{"formula": "Ti5NbIr6", "sg": "Immm", "xc": "DFT-r2SCAN", "density of states at the Fermi level [per eV per atom]": 0.49}
{"formula": "Y3Ag2Ga4", "sg": "C2/m, no. 12", "xc": "DFT-r2SCAN", "density of states at the Fermi level [per eV per atom]": 0.41}
{"formula": "MgIrGe", "sg": "P-62m, no. 189", "xc": "DFT-r2SCAN", "density of states at the Fermi level [per eV per atom]": 0.27}
{"formula": "LaY2Au2Zn2Si4", "sg": "Immm, no. 71", "xc": "DFT-r2SCAN", "density of states at the Fermi level [per eV per atom]": 0.32}
{"formula": "TiMnC", "sg": "P-62m, no. 189", "xc": "DFT-r2SCAN", "density of states at the Fermi level [per eV per atom]": 0.27}
{"formula": "Ba5Ag2Au5", "sg": "C2/m", "xc": "DFT-r2SCAN", "density of states at the Fermi level [per eV per atom]": 0.47}
{"formula": "Mg3Rh2Ag3", "sg": "P-62m", "xc": "DFT-r2SCAN", "density of states at the Fermi level [per eV per atom]": 0.32}
{"formula": "Ba2ZnSb", "sg": "Amm2, no. 38", "xc": "r2SCAN+rVV10", "density of states at the Fermi level [per eV per atom]": 0.46}